First-principles data

Task: estimate the PBE+D3(BJ) result for a substitutional Ba impurity at the Rb site in RbCl (rubidium chloride) (space group No. 65) (biaxial ε_∥ = -1.2% on (110), 25% Ba) (remark: doubtful).
Answer: net spin magnetic moment per cell 0.468 μB and largest single-site spin moment (m_max) 0.060 μB

Q: What does EAM (force field) give for the hexagonal close-packed ruthenium(0001) surface (8.6 Å slab)?
A: The surface energy per unit area is 3.03 J/m^2.

Q: What does DFT (LDA) give for a neutral vacant Si site (next to 4 Ge) in Si2CGe (space group No. 156) (supercell of 32 atoms) (remark: doubtful)?
A: The density of states within about 0.4 eV of the Fermi energy is 0.159 states/eV per atom.

Q: What does DFT (LDA) give for mitrofanovite Pt3Te4 (space group R-3m)?
A: The density of states within about 0.4 eV of the Fermi energy is 0.332 states/eV per atom.

Q: What does DFT-r2SCAN give for a sheet of HfTiS4 (space group P2/m) (1 layer)?
A: The ionization potential is 6.39 eV.

Task: estimate the PET-OMAD-S (machine-learned potential) result for RbAg2I3 (space group No. 63).
Answer: θ_D^el 108.8 K

Task: estimate the DFT (LDA) result for the Pd2In3(0001) surface (space group No. 164) (16.9 Å slab).
Answer: workfunction 4.42 eV

Q: What does r2SCAN+D3(BJ) give for a substitutional Cl impurity at the S site in defect chalcopyrite zinc thiogallate (space group No. 82) (1 in every 20 substituted)?
A: The net spin magnetic moment per cell is 1 μB and the largest single-site spin moment (m_max) is 0.215 μB.